Simulation summary

Q: What does r2SCAN meta-GGA give for the (010) surface of KCO2H [Cmcm] (10.2 Å film)?
A: The VBM depth below vacuum is 6.52 eV.

Task: estimate the WC result for the (110) facet of nickel bismuth oxide (NiBiO₄) [No. 109] (4.7 Å film).
Answer: VBM depth below vacuum 6.60 eV

Q: What does rVV10 give for Ag₃PSe₄(100) [No. 31] (11.8 Å film)?
A: The VBM depth below vacuum is 5.28 eV.

Q: What does DFT-LDA give for a sheet of Hf2SnSSe5 [Cm] (2 layers)?
A: The VBM depth below vacuum is 6.06 eV.

Q: What does r2SCAN meta-GGA give for anticotunnite Li₂S(010) (3.8 Å film)?
A: The VBM depth below vacuum is 4.47 eV.

Task: estimate the DFT (PBEsol) result for the (010) facet of magnesium silver indium sulfide (Mg₂AgInS₄) [No. 8] (10.1 Å film).
Answer: VBM depth below vacuum 5.54 eV

Task: estimate the optB88-vdW result for the (100) surface of BaLaNO [Pca21] (3.7 Å film).
Answer: VBM depth below vacuum 1.60 eV

Q: What does r²SCAN+rVV10 give for a sheet of CaPb2O2Cl2?
A: The VBM depth below vacuum is 6.41 eV.